First-principles data

We ran HSE06 on an O vacancy near the interface of monoclinic HfO2(001) on amorphous SiO2 (0.8 Å into the monoclinic HfO2 from interface 2, total charge 0, reaction: among the atoms of the O vacancy + H2, a step that forms Hf-H) (remark: one path at one site in one model; a more direct path may be much lower; a doubtful saddle; no saddle lies above both ends; not checked against measurements) and found that its relative energy of the transition state (zero: separated neutral site and H₂ gas molecule) is -0.36 eV.